First-principles data

| Crystal | System | Method | Remark | Result |
|---|---|---|---|---|
| low-density amorphous InGaZnO<sub>4</sub> (5.24 g/cm³) | O atom (bonded to 1 In, 1 Ga and 1 Zn at 1.81 to 2.08 Å), melt-quench model no. 1, without defects | HSE06 on r2SCAN geometries | such values missed their lab check; a learned potential made the glass | ¹⁷O QCC (C_Q) -4.92 MHz |
| amorphous multicomponent oxide with In, Ga and Zn cations in a mole ratio of 4:2:3 | O atom (bonded to 2 In and 2 Zn; 3.38 Å from the defect) at interstitial H (charge -1; as H on metal; nearest metals In at 1.8 Å, In at 2.1 Å, Zn at 2.5 Å, Ga at 2.5 Å and Zn at 3.2 Å) | r2SCAN | such values missed their lab check; a learned potential made the glass; usually not the lowest form at this charge | ¹⁷O QCC (C_Q) 3.62 MHz; electric field gradient asymmetry parameter 0.43 |
| In-Zn-O in the amorphous phase (In:Zn at. ratio 1:3) | O atom (bonded to 4 Zn; 3.25 Å from the defect) at interstitial H (charge -1; as a hydroxyl; nearest metals Zn at 2.2 Å, Zn at 2.4 Å, Zn at 2.4 Å, Zn at 2.4 Å and Zn at 2.4 Å) | r2SCAN | such values missed their lab check; a learned potential made the glass; it may ionize in a larger cell; metals trap two of the electrons, and in HSE06 such forms are almost never as stable as charge +1 | ¹⁷O QCC (C_Q) 2.00 MHz; electric field gradient asymmetry parameter 0.69 |
| amorphous multicomponent oxide with In, Ga and Zn cations in a mole ratio of 1:1:4 | O atom (bonded to 1 In, 1 Ga and 1 Zn; to 1 In, 1 Ga and 2 Zn without the defect; 2.60 Å from the defect) at interstitial H (charge -1; as a hydroxyl; nearest metals Zn at 2.2 Å, Zn at 2.4 Å, Zn at 2.4 Å, Ga at 2.6 Å and In at 2.9 Å) | HSE06 on r2SCAN geometries | such values missed their lab check; a learned potential made the glass; it may ionize in a larger cell; metals trap two of the electrons, and in HSE06 such forms are almost never as stable as charge +1 | ¹⁷O QCC (C_Q) 4.65 MHz |
| amorphous multicomponent oxide with In, Ga and Zn cations in a mole ratio of 3:1:1 | O atom (bonded to 3 Ga; 2.84 Å from the defect) at an O vacancy (charge +2; the missing O was bonded to 2 In and 2 Zn; nearest metals Zn at 2.2 Å, Zn at 2.7 Å, In at 2.9 Å, Ga at 3.1 Å and Ga at 3.1 Å) | r2SCAN | such values missed their lab check; a learned potential made the glass | ¹⁷O QCC (C_Q) 5.52 MHz; electric field gradient asymmetry parameter 0.10 |
| amorphous In-Ga-Zn oxide (In:Ga:Zn = 5:1:3) | O atom (bonded to 3 In; to 3 In and 1 Zn without the defect; 3.09 Å from the defect) at interstitial H (charge -1; as H on metal; nearest metals Zn at 1.7 Å, In at 1.9 Å, In at 2.9 Å, Zn at 3.1 Å and In at 3.5 Å) | HSE06 on r2SCAN geometries | such values missed their lab check; a learned potential made the glass; usually not the lowest form at this charge; includes a lasting rearrangement of the glass | ¹⁷O QCC (C_Q) 4.12 MHz |
| amorphous multicomponent oxide with In, Ga and Zn cations in a mole ratio of 2:1:2 | O atom (bonded to 4 In at 2.15 to 2.35 Å), melt-quench model no. 3, without defects | HSE06 on r2SCAN geometries | such values missed their lab check; a learned potential made the glass | ¹⁷O QCC (C_Q) -3.29 MHz |
| Ga-Zn-O in the amorphous phase (Ga:Zn at. ratio 2:1) | O atom (bonded to 2 Ga and 1 Zn; to 2 Ga and 2 Zn without the defect; 2.49 Å from the defect) at interstitial H (charge +1; as a hydroxyl; nearest metals Zn at 2.2 Å, Zn at 2.4 Å, Zn at 2.5 Å, Ga at 2.7 Å and Zn at 2.9 Å) | LAK on r2SCAN geometries | such values missed their lab check; a learned potential made the glass | ¹⁷O QCC (C_Q) -3.71 MHz |